bare W(110), Ti atom (in C4H12N2Ti; bonded to 2 N, and to 3 W of the surface) of the adsorbed product of the step Ti(NMe2)3* → Ti(NMe2)2* + NMe2* (earlier: Ti(NMe2)4 dissociates at its bond to NMe2), coverage 0.88 per nm² | r2SCAN ΔSCF on r2SCAN+rVV10 geometries (remark: not checked against measurements; the product may have lower forms; less sure for a transition metal in a compound) | core-level Ti 2p3/2 binding-energy shift (relative to Ti bonded to 4 N in gaseous Ti(NMe2)4, after adding the adsorbate-free surface's work function) -1.61 eV | initial-state part of the Ti 2p3/2 shift (relative to Ti bonded to 4 N in gaseous Ti(NMe2)4, after adding the adsorbate-free surface's work function) 1.35 eV | final-state (screening) part of the Ti 2p3/2 shift (relative to Ti bonded to 4 N in gaseous Ti(NMe2)4, after adding the adsorbate-free surface's work function) -2.96 eV
bare (001) surface of C54-TiSi2, surface Ti atom (bonded to 8 Si, and to F of the adsorbate; level with the adsorbate-free surface's top heavy atom) beside intact adsorbed SiF2, at a coverage of 0.64/nm² | r2SCAN ΔSCF on r2SCAN+rVV10 geometries (remark: its lab check passed, but had no case like this; the thin slab distorts; the surface is metastable, as it has a lower form; a bond of the surface opens) | Ti 2p3/2 binding energy shift relative to the substrate peak 0.68 eV | Ti 2p3/2 CLS in the initial-state approximation, relative to the substrate peak 1.08 eV | final-state contribution to the Ti 2p3/2 core-level shift relative to the substrate peak -0.40 eV
bare (110)-oriented surface of rutile-structured TiO2, surface Ti atom (bonded to 5 O, and to O of the adsorbate; 1.3 Å below the adsorbate-free surface's top heavy atom; one of 2 alike) beside reacted acetic acid (split into C2H3O2 (on Ti) and H (on O)), at a coverage of 0.87/nm² | HSE06 ΔSCF on r2SCAN+rVV10 geometries (remark: other products may be lower; less sure, as electrons probably drifted into a level that the hole pulls down; less sure for a transition metal in a compound) | Ti 2p3/2 binding energy shift relative to the substrate peak 0.25 eV
clean TiN(100) surface, surface Ti atom (bonded to 5 N, and to Br of the adsorbate; 0.1 Å below the adsorbate-free surface's top heavy atom; one of 3 alike) beside reacted SiBr4 (split into Br3Si (on Ti) and Br (on Ti)), at a coverage of 0.86/nm² | r2SCAN ΔSCF on r2SCAN+rVV10 geometries (remark: its lab check passed, but had no case like this; other products may be lower) | Ti 2p3/2 binding energy shift relative to the substrate peak 0.23 eV | Ti 2p3/2 CLS in the initial-state approximation, relative to the substrate peak 0.34 eV | final-state contribution to the Ti 2p3/2 core-level shift relative to the substrate peak -0.11 eV
surface-fluorinated (-111)-oriented monoclinic HfO2 (fluorine areal density 18.3 nm⁻²), Ti atom (bonded to 4 Cl, and to 2 F of the surface) of intact adsorbed TiCl4, at a coverage of 0.76/nm² | PBEsol ΔSCF on r2SCAN+rVV10 geometries (remark: not checked against measurements; the surface is metastable, as it has a lower form; partly dissociated, with a bond stretched by over 18%; a bond of the surface opens; less sure for a transition metal in a compound) | Ti 2p3/2 BE shift from Ti with 4 bonded Cl neighbors in TiCl4 vapor -0.21 eV
Ir(111) with one fcc-bound O atom per four top-layer Ir atoms (2×2 periodicity), Ti atom (in I3Ti; bonded to 3 I, and to O and 2 Ir of the surface) of reacted TiI4 (split into I3Ti (on Ir and O) and I (on Ir)), at a coverage of 0.98/nm² | r2SCAN ΔSCF on r2SCAN+rVV10 geometries (remark: not checked against measurements; other products may be lower; less sure for a transition metal in a compound) | core-level Ti 2p3/2 binding-energy shift (relative to Ti bonded to 4 I in gaseous titanium tetraiodide, after adding the adsorbate-free surface's work function) -2.30 eV | initial-state part of the Ti 2p3/2 shift (relative to Ti bonded to 4 I in gaseous titanium tetraiodide, after adding the adsorbate-free surface's work function) -0.20 eV | final-state (screening) part of the Ti 2p3/2 shift (relative to Ti bonded to 4 I in gaseous titanium tetraiodide, after adding the adsorbate-free surface's work function) -2.10 eV